With r2SCAN meta-GGA, we obtain for Sc4HfIr5 in P4/mmm an electrons per atom (filled shells, Sc 3d) of 1.9, a band centre from the Fermi level (filled shells, Sc 3d) of -3.00 eV, an electrons per atom (filled shells, Hf 5d) of 3.0, a band centre from the Fermi level (filled shells, Hf 5d) of -3.91 eV, an electrons per atom (filled shells, Ir 5d) of 8.1 and a band centre from the Fermi level (filled shells, Ir 5d) of -3.20 eV.